DFT results

formula, space group, theory, Ca 3d projected DOS at the Fermi level (states/eV per Ca atom), Ni 3d projected DOS at the Fermi level (states/eV per Ni atom), In 5s projected DOS at the Fermi level (states/eV per In atom), In 5p projected DOS at the Fermi level (states/eV per In atom), Sn 5s projected DOS at the Fermi level (states/eV per Sn atom), Sn 5p projected DOS at the Fermi level (states/eV per Sn atom)
hexagonal Ca3NiIn3Sn2, "P-62m, hexagonal", r²SCAN, 0.20, 0.17, 0.048, 0.23, 0.006, 0.35